Simulation summary

formula	symmetry	theory	remark	formation enthalpy [eV per atom]
Cs4SnPI3	P-6m2	LDA	doubtful: it includes the strain energy of another functional's geometry	-1.1
tetragonal TaMoGeSi$_{3}$	P4mm, no. 99	PET-OMat-S (machine-learned potential)	-	-0.3